DFT results

## HfO2/SiO2/Si(001), Si atom (bonded to 3 O at 1.61 to 1.62 Å and 1 Si at 2.35 Å; bonded to the added O; 0.1 Å into the Si from the Si/SiO2 interface at the channel's upper face) at interstitial O (charge 0; 1.4 Å into the amorphous SiO2 from the Si/SiO2 interface at the channel's upper face) in a stack
HSE06 results
remark: one small model of the interface; atoms move off their sites
IAO partial charge on Si in the ground state: 1.48 e

## SiO2/Si(001) stack stretched biaxially by 1.5%, Si atom (bonded to 1 O at 1.66 Å and 3 Si at 2.34 to 2.39 Å; 2.4 Å from the defect's centre; 3.5 Å into the Si from the interface) at a Si vacancy (charge +2; 2.1 Å into the Si from the interface) in a stack
HSE06 results
remark: one small model of the interface; atoms move off their sites
IAO partial charge on Si in the ground state: 0.57 e